Simulation summary

HSE06+SOC predicts that the In0.5625Al0.125Ga0.3125P/Al0.3125Ga0.6875As0.1875P0.8125 heterojunction, (110) orientation, at the in-plane lattice constant of GaP0.8125Sb0.1875 has a CBO (Al0.3125Ga0.6875As0.1875P0.8125 relative to In0.5625Al0.125Ga0.3125P) of 0.150 eV, a VBO (In0.5625Al0.125Ga0.3125P relative to Al0.3125Ga0.6875As0.1875P0.8125) of 0.129 eV, a computed Eg(In0.5625Al0.125Ga0.3125P) of 1.80 eV and a computed Eg(Al0.3125Ga0.6875As0.1875P0.8125) of 2.08 eV.

HSE06+SOC predicts that InAs0.25P0.75/In0.8125Al0.1875As on InAs0.625P0.375(001) has a CBO (In0.8125Al0.1875As relative to InAs0.25P0.75) of -0.0960 eV, a VBO (InAs0.25P0.75 relative to In0.8125Al0.1875As) of -0.149 eV, a computed Eg(InAs0.25P0.75) of 0.956 eV and a computed Eg(In0.8125Al0.1875As) of 0.711 eV.

HSE06+SOC gives the InAlAs (18.75% In)/Al0.6875Ga0.3125As0.625Sb0.375 heterojunction, (001) orientation, at the in-plane lattice constant of GaAs a CBO (Al0.6875Ga0.3125As0.625Sb0.375 relative to In0.1875Al0.8125As) of 0.0695 eV, a VBO (In0.1875Al0.8125As relative to Al0.6875Ga0.3125As0.625Sb0.375) of -0.669 eV, a computed Eg(In0.1875Al0.8125As) of 1.85 eV and a computed Eg(Al0.6875Ga0.3125As0.625Sb0.375) of 1.25 eV.

HSE06+SOC gives the ZnS/MgS heterojunction, (001) orientation, at the in-plane lattice constant of Zn0.5Mg0.5S a CBO (MgS relative to ZnS) of 0.328 eV, a VBO (ZnS relative to MgS) of 1.04 eV, a computed Eg(ZnS) of 3.18 eV and a computed Eg(MgS) of 4.55 eV.